Calculated properties

- ordered AgBr0.25Cl0.25I0.5 in I4mm, No. 107: PBEsol+D3(BJ) m_h* (harmonic average over directions) 0.465 m_e
- Janus SnSSe, two-dimensional crystal, 4L: PBE+D3(BJ) m_h* (harmonic average over directions) 0.424 m_e
- Ba3Ta2O8 in R-3m, No. 166: DFT-LDA (remark: doubtful) m_h* (harmonic average over directions) 5.124 m_e
- rhombohedral Sb2Te3 in R-3m: r²SCAN+D3(BJ) m_h* (harmonic average over directions) 0.075 m_e; vs measured: hole mass 0.34 m_e (300 K)
- ordered Mg0.5Zn0.5Br2 in C2/m, No. 12: GLLB-SC (remark: doubtful) m_h* (harmonic average over directions) 1.167 m_e
- Sr3SnHf2O9 in Cmmm, No. 65: DFT (PBE) (remark: doubtful) m_h* (harmonic average over directions) 1.183 m_e
- ordered Na0.25Li0.75GaS2 in P-4, No. 81: DFT (PBEsol) m_h* (harmonic average over directions) 0.599 m_e
- ordered GaSe0.5S0.5 in C2/m, No. 12: r²SCAN+rVV10 m_h* (harmonic average over directions) 0.377 m_e
- Li4SrCaNb4O14 in Amm2: DFT (PBEsol) (remark: doubtful) m_h* (harmonic average over directions) 4.180 m_e
- Rb2AgInBr3Cl3 in Fmm2: DFT (PBEsol) (remark: doubtful) m_h* (harmonic average over directions) 0.472 m_e
- ordered Hg0.5Zn0.5SO4 in Pm, No. 6: PBE+D3(BJ) m_h* (harmonic average over directions) 1.652 m_e
- Cd2MgZnTe4 in P-42m: DFT (PBEsol) m_h* (harmonic average over directions) 0.217 m_e, energy relative to the composition-weighted average of CdZnTe2 and CdMgTe2 in their P-4m2 forms 3.298 meV per atom